Computed values

## gaseous HNsBu2⁺, doublet, cation of: di-sec-butylamine
ωB97X-D3(BJ) results
minimum bond length d_min(C–H): 1.099 Å
longest C–H bond length: 1.105 Å
shortest bond distance r(C–C): 1.527 Å
maximum carbon-carbon bond distance: 1.546 Å
R_C–N: 1.445 Å
R_N–H: 1.022 Å

## gaseous MeCpH⁺, doublet, cation of: 1-methylcyclopentadiene
ωB97X-D3(BJ) results
minimum bond length d_min(C–H): 1.092 Å
longest C–H bond length: 1.106 Å
shortest bond distance r(C–C): 1.396 Å
maximum carbon-carbon bond distance: 1.502 Å